Simulation summary

| Formula | Case | Functional | Remark | Longitudinal sound velocity v_33^D [km/s] |
|---|---|---|---|---|
| wurtzite-type AlN with scandium on 41.7% of the cation sites, segregated to every second (0001) plane | Al₂₈Sc₂₀N₄₈ supercell, cell shape and volume relaxed to zero stress | r²SCAN+rVV10 | - | 8.69 |
| scandium-doped wurtzite GaN (66.7% of cation sites) | 0 GPa, Sc₃₂Ga₁₆N₄₈ quasirandom supercell, single configuration | DFT (r2SCAN) | not checked against measurements | 7.21 |